Simulation summary

A neutral vacancy on the Y sublattice in BaYCuNiO$_{5}$ (No. 99) (36-site supercell, all Δμ = 0 relative to the elemental phases) was studied in HSE (remark: doubtful: it includes the strain energy of another functional's geometry), where its formation energy E$_{f}$ equals 11.2 eV.
In substituting for Al (site 1 of 4) in Al (P31m) (1 in 54) was studied in HSE (remark: doubtful), where its DOS within ~0.4 eV of E$_{F}$ equals 0.404 states/eV per atom.
The (100) facet of YFeIrSi$_{2}$ (No. 119) (6.0 Å thin film) was studied in r²SCAN, where its E$_{surf}$ equals 2.1 J/m^2.
A two-dimensional structure of Al$_{2}$B$_{4}$N$_{5}$P (No. 146) (1-layer-thick film) was studied in PBEsol+D3 (remark: doubtful: it includes the strain energy of another functional's geometry), where its E$_{form}$ equals -0.7 eV per atom.
Within PET-OMat-S (machine-learned potential), a neutral vacancy on the Sn sublattice in Sr$_{4}$Sn$_{2}$Bi$_{5}$ (No. 2) (33-site supercell, all Δμ = 0 relative to the elemental phases) (remark: doubtful: it relaxed to a cell whose proportions differ from the given one's by over 8%) is found to have a formation energy E$_{f}$ of 0.4 eV.
The (100) facet of LaRuGe$_{3}$ (No. 107) (4.4 Å thin film) was studied in r2SCAN+SOC, where its workfunction equals 4.2 eV.
The (110) facet of V$_{2}$WRh (No. 123) (8.6 Å thin film) was studied in LDA, where its workfunction equals 4.6 eV.
Ag$_{3}$Te$_{2}$ (No. 113) was studied in GGA-PBEsol, where its a equals 6.989 Å, its cell parameter along the c axis equals 5.117 Å, its ρ equals 7.692 g/cm3, its mean nearest-neighbour distance equals 2.792 Å and its minimum interatomic distance equals 2.775 Å.
N-site S (site 1 of 4) in InAl$_{2}$N$_{2}$As (No. 8) (1 out of 12) was studied in GGA-PBEsol, where its ΔE$_{sub}$ equals -0.1 eV.
A neutral vacancy on the Cd sublattice in Ag$_{2}$CdGeS$_{4}$ (No. 121) (32-site supercell, all Δμ = 0 relative to the elemental phases) was studied in PET-OMAD-S (machine-learned potential), where its formation energy E$_{f}$ equals 2.5 eV.
Within GGA-PBEsol, Sc$_{6}$Fe$_{3}$Zn$_{3}$B$_{2}$C (No. 12) (remark: doubtful: the cell and its end members may not have kept one structure) is found to have a mixing energy relative to Sc$_{2}$FeZnC and Sc$_{2}$FeZnB in the P4/mmm structure of -0.317 meV/atom.
Within vdW-DF3-opt1, the (110) facet of MgScRhPd (No. 216) (11.2 Å thin film) is found to have a DOS within ~0.2 eV of E$_{F}$ of 0.518 states/eV per atom.
Within rMGGAC, a neutral native Br interstitial in Ba$_{2}$CN$_{2}$Br$_{2}$ (No. 12) (28-atom host supercell) is found to have a net spin magnetic moment per cell of 1 μB and a maximum site-projected spin moment of 0.153 μB.
Within DD-r2SCANH, Pb-site Au (site 2 of 2) in Pb$_{2}$ZrTiO$_{6}$ (No. 160) (1 out of 8) is found to have a calculated electronic gap between occupied and empty levels of 2.034 eV, a net spin magnetic moment per cell of 1 μB and a maximum site-projected spin moment of 0.419 μB.
Neutral antisite Mo on the Zr sublattice in ZrNbMo (No. 74) (36-atom host supercell) was studied in r²SCAN, where its DOS within ~0.4 eV of E$_{F}$ equals 0.940 states/eV per atom.
A neutral native Fe interstitial in Zr$_{2}$FePtSb$_{2}$ (No. 122) (24-site supercell, all Δμ = 0 relative to the elemental phases) was studied in GGA-PBEsol, where its formation energy E$_{f}$ equals 1.7 eV.
Within SG4, K2NiF4-type Ca$_{2}$SiO$_{4}$ is found to have a calculated lowest direct band-gap energy E$_{dir}$ of 5.054 eV.
Within HSE, a (100)-oriented slab of BaPdGe$_{3}$ (~9 Å thick, outermost Pd replaced by Pt) (remark: doubtful) is found to have a DOS within ~0.2 eV of E$_{F}$ of 0.324 states/eV per atom.
Within optB88-vdW, a two-dimensional structure of WReSe$_{2}$S$_{2}$ is found to have a DOS within ~0.4 eV of E$_{F}$ of 0.411 states/eV per atom.
The (110) facet of Sc$_{3}$Te$_{2}$S$_{2}$ (No. 12) (10.7 Å thin film) was studied in MS-PBEl (remark: doubtful: it includes the strain energy of another functional's geometry), where its E$_{surf}$ equals 0.5 J/m^2.
La-site Ti in rhombohedral LaAlO$_{3}$ (1 out of 8) was studied in r²SCAN, where its net spin magnetic moment per cell equals 1 μB.
Within rVV10, WMoS2Se2 (P2/m) is found to have a compression modulus of 54 GPa.
Bi3PS3 (P21/m) was studied in PET-OMat-S (machine-learned potential), where its compression modulus equals 24 GPa.
Within r²SCAN, Pt-site Lu (next to 10 Pt and 2 Ti) in TiPt$_{8}$ (No. 139) (1 out of 24) (remark: doubtful) is found to have a ΔE$_{sub}$ of -2.8 eV.
The (110) surface of ScHfZn2 (Fm-3m) (6.9 Å film) was studied in r²SCAN, where its DOS within ~0.2 eV of E$_{F}$ equals 0.919 states/eV per atom.
Within r²SCAN, Sr$_{2}$NiGe (No. 160) is found to have an atomic volume of 32 Å3/atom.
Within HSE, the neutral H interstitial in La$_{2}$Pt$_{4}$AuSn$_{3}$ (No. 115) (30-atom host supercell) is found to have a DOS within ~0.4 eV of E$_{F}$ of 0.462 states/eV per atom.
ReCl$_{3}$ (No. 166) was studied in HISS (remark: doubtful: a missing or small moment may come from starting with too little spin, or none), where its calculated max. energy gap near E$_{F}$ equals 1.590 eV and its calculated electronic gap between occupied and empty levels equals 1.590 eV.
Substitutional Pt (site 1 of 2) in Cu (No. 12) (1 out of 27) was studied in r2SCAN+rVV10 (remark: doubtful: it includes the strain energy of another functional's geometry), where its ΔE$_{sub}$ equals -0.6 eV.
Within LDA, the (100) facet of Zn$_{5}$Se$_{2}$Te$_{3}$ (No. 44) (6.3 Å thin film) (remark: doubtful: it includes the strain energy of another functional's geometry) is found to have an E$_{surf}$ of 0.5 J/m^2.
A two-dimensional structure of In$_{7}$GaSe$_{8}$ (No. 160) (2 layers thick) was studied in HSE06+D3 (remark: doubtful), where its VBM depth below vacuum equals 6.2 eV.
Within GGA-PBEsol, a neutral vacancy on the Bi sublattice (4-fold site) in SrMg$_{5}$Bi$_{4}$ (No. 164) (40-site supercell, all Δμ = 0 relative to the elemental phases) is found to have a formation energy E$_{f}$ of 2.5 eV.